Calculated properties

GaSiS3 (P-31m), (0001) slab by r2SCAN+rVV10 → surface energy per unit area 0.14 J m⁻²
InMg2AgSe4 (Pmn2_1), (010) slab by r2SCAN+rVV10 → surface energy per unit area 0.52 J m⁻²
Sn15TiH64 (P1), (1-11) slab by r2SCAN+rVV10 → surface energy per unit area 0.08 J m⁻²
ErBiO3 (Ibca), (011) surface by r2SCAN+rVV10 → surface energy per unit area 0.90 J m⁻²
beta-copper pyrovanadate, (001) slab by r2SCAN+U+rVV10 → surface energy per unit area 0.81 J m⁻²
1T-molybdenum disulfide, (01-11) slab by r2SCAN+rVV10 (remark: perhaps lowered by a distortion) → surface energy per unit area 0.30 J m⁻²
W3Ta (Immm), (001) slab by r2SCAN meta-GGA → surface energy per unit area 3.37 J m⁻²
Au3CaLi2 (P6_3/mmc), (21-30) slab by r2SCAN meta-GGA → surface energy per unit area 0.79 J m⁻²
Y5HfRh6 (Immm), (001) surface by r2SCAN meta-GGA → surface energy per unit area 1.20 J m⁻²
anti-Th3P4-type Bi3Gd4, (321) slab by r2SCAN+rVV10 → surface energy per unit area 1.04 J m⁻²
Ta3Cu2 (I4/mmm), (105) surface by r2SCAN+rVV10 → surface energy per unit area 2.81 J m⁻²
Zr6As2O (C2/m), (20-1) surface by DFT (PBEsol) → surface energy per unit area 1.85 J m⁻²